Calculated properties

Q: What does DFT (PBEsol) give for Y$_{5}$P (No. 12)?
A: The volume per atom is 29.3 Å^3/atom.

Task: estimate the DFT (PBEsol) result for ordered Mg$_{0.5}$Zn$_{0.5}$S$_{0.75}$Te$_{0.25}$ (No. 38) (ε_[010] = -2.4%, uniaxial).
Answer: volume per atom 22.8 Å^3/atom